First-principles data

| formula | system | method | remark | result |
|---|---|---|---|---|
| amorphous Si3N4 with 4.3 NH2 and 4.3 NH per nm² | band of the rock of CH3 bonded to Si (the highest in wavenumber of 4 such; 3 modes per cell) at the reacting site after the step N-H* + SiMe3(NMe2) → N-SiMe3* + HNMe2, 1.2 nm² cell | DFT-PBEsol | such values missed their lab check in r2SCAN+rVV10; one small patch, and a learned potential made the glass; the product may have lower forms | ω_harm (intensity-weighted mean) 828 1/cm |
| amorphous SiO2 with 4.1 OH per nm² | band of the umbrella of CH3 bonded to O (2 modes per cell) at the reacting site after the step O-H* + O-Hf(OMe)3* → (O)2Hf(OMe)2* + MeOH (earlier: Hf(OMe)4 monomer binds at O-H and loses OMe as MeOH), 1.5 nm² cell | r2SCAN+rVV10 | such values missed their lab check in r2SCAN+rVV10; one small patch, and a learned potential made the glass; the product may have lower forms | ω_harm (intensity-weighted mean) 1471 1/cm; harmonic wavenumber after deuteration (H → D) 1095 1/cm |